Crystal & Symmetry & System & Method & Result \\
\hline
Ni$_{6}$Sc$_{2}$Si & - & (100) slab, ≈8-Å-thick layer with the outermost Ni substituted by Pt, indices in the ordered crystal's lattice basis & DFT (PBEsol) & mean distance to the nearest neighbour 2.369 Å; height between the outermost atoms 7.881 Å; distance from a replaced site to the nearest atom of the rest of the film 2.347 Å \\
orthorhombic HfMoN$_{2}$ & #62 & (0 1 0) surface, slab thickness = 4.5 Å & r2SCAN meta-GGA & mean distance to the nearest neighbour 2.025 Å; distance between the film's outermost nuclei 3.015 Å; shortest distance between two atoms 1.979 Å \\
Cu2Al & P-3m1 & (10-10) surface, 7.1 Å film & r2SCAN meta-GGA & mean distance to the nearest neighbour 2.483 Å; distance between the film's outermost nuclei 5.473 Å; shortest distance between two atoms 2.453 Å \\
Co3GaAl2 & P4/mmm & (110) surface, 8.0 Å film & DFT (PBEsol) & mean distance to the nearest neighbour 2.410 Å; distance between the film's outermost nuclei 6.445 Å; shortest distance between two atoms 2.365 Å \\
tetragonal Al$_{3}$CuNi$_{4}$ & #123 & (1 1 0) surface, slab thickness = 8.1 Å & r2SCAN meta-GGA & mean distance to the nearest neighbour 2.400 Å; distance between the film's outermost nuclei 6.298 Å; shortest distance between two atoms 2.325 Å \\
orthorhombic In$_{3}$Ni$_{5}$Sn$_{2}$ & #63 & (1 1 0) surface, slab thickness = 7.9 Å & r2SCAN meta-GGA & mean distance to the nearest neighbour 2.496 Å; distance between the film's outermost nuclei 7.301 Å; shortest distance between two atoms 2.372 Å \\
SrPdSi3 & I4mm & (100) surface, 8.5 Å film & r2SCAN meta-GGA & mean distance to the nearest neighbour 2.584 Å; distance between the film's outermost nuclei 6.548 Å; shortest distance between two atoms 2.348 Å \\
tetragonal Ni$_{4}$Sc$_{5}$Zn & #123 & (1 1 0) surface, slab thickness = 8.9 Å & r2SCAN meta-GGA & mean distance to the nearest neighbour 2.597 Å; distance between the film's outermost nuclei 7.037 Å; shortest distance between two atoms 2.501 Å \\
rhombohedral Fe$_{2}$Ir$_{3}$ & #166 & (10$\bar{1}$1) surface, slab thickness = 9.2 Å & r2SCAN meta-GGA & mean distance to the nearest neighbour 2.538 Å; distance between the film's outermost nuclei 8.431 Å; shortest distance between two atoms 2.470 Å \\
rhombohedral CoCu$_{2}$Pt$_{2}$ & #160 & (11$\bar{2}$0) surface, slab thickness = 5.3 Å & DFT (PBEsol) & mean distance to the nearest neighbour 2.455 Å; distance between the film's outermost nuclei 3.994 Å; shortest distance between two atoms 2.281 Å \\
tetragonal CoMoTiV & #99 & (1 1 0) surface, slab thickness = 8.5 Å & r2SCAN meta-GGA & mean distance to the nearest neighbour 2.441 Å; distance between the film's outermost nuclei 6.462 Å; shortest distance between two atoms 2.310 Å \\
cubic IrMnTaTi & #216 & (1 1 0) surface, slab thickness = 8.7 Å & DFT (PBEsol) & mean distance to the nearest neighbour 2.546 Å; distance between the film's outermost nuclei 6.657 Å; shortest distance between two atoms 2.385 Å \\